| Formula | System | Theory | Remark | Result |
|---|---|---|---|---|
| interstitial C near the interface of SiO2 on 4H-SiC(11-20) | 0.9 Å into the amorphous SiO2 from interface 1, bonded to 1 C + 1 O at charge +2, bonded to 1 O at charge -2 | HSE06 hybrid DFT | one site in one model; includes a wider rearrangement of the stack; the defect moves or rebonds away from this site; this method missed its lab check | ε(+2/0) − E_VBM, 4H-SiC 0.39 eV; +2/0 charge-transition level with respect to the 4H-SiC CBM, positive below it 2.74 eV; Fermi level above the amorphous SiO2 VBM at which charge states +2 and 0 have equal formation energy 2.78 eV; conduction band minimum of amorphous SiO2 minus the (+2/0) charge transition level 4.69 eV |
| antipolar Pbca phase of HfO2 with 12.5% of the cations replaced by Al, another 6.25% by Ce and 3.12% of the O atoms removed for charge compensation | fully relaxed, single Hf26Al4Ce2O62 SQS | HSE06 on r2SCAN+rVV10 geometries | not checked against measurements | ΔE_HOMO relative to the polar Pca2_1 phase, aligned at the anions -0.03 eV; CBM relative to the polar Pca21 phase's CBM, anion-aligned 0.01 eV |